First-principles data

* a-Ga-Zn-O (cation ratio Ga:Zn = 1:1), O atom (bonded to 3 Ga at 1.86 to 2.03 Å), pristine, quenched model 3: LAK on r²SCAN geometries (remark: such values missed their lab check; a learned potential made the glass) ¹⁷O QCC (C_Q) 5.21 MHz
* clean TiN(100), reaction SiCl4 → SiCl3* + Cl* (dissociative adsorption), surface cell area 1.16 nm²: r²SCAN+rVV10 transition-state interatomic distance of the Si–Cl bond broken in the reaction 3.18 Å, νi(TS), lower bound 76 1/cm
* Si(111) fully capped with H on top Si sites, 7.8 nm⁻² of which have been exchanged for Cl, one impact of a neutral 50 eV Ar atom, straight down the normal, aimed 1.72 Å off the Cl atom sitting 2.1 Å above the top and 1.72 Å off the Si atom at the top, slab at 0 K: r²SCAN molecular dynamics (remark: the slab is thin for this impact; one trajectory, not a mean) kinetic energy of all atoms neither sputtered nor reflected at the end of the run (633 fs) 8.11 eV, potential energy change at the end of the simulation (633 fs) 17.96 eV, cumulative energy removed by heat-bath damping at the end of the run (t = 633 fs) 23.45 eV
* V_O defect in the interface region of a-La₂O₃ on a-SiO₂, 6.1 Å into the a-La₂O₃ from interface 1: DFT-HSE06 (remark: one site in one model; shallow levels aren't counted; a nearby site is lower; a lower state of another sort isn't counted; includes a wider rearrangement of the stack; a lower structure may be missing) stable charge state at the a-La₂O₃ VBM 2 e, equilibrium charge state at EF = EC in a-La₂O₃ -1 e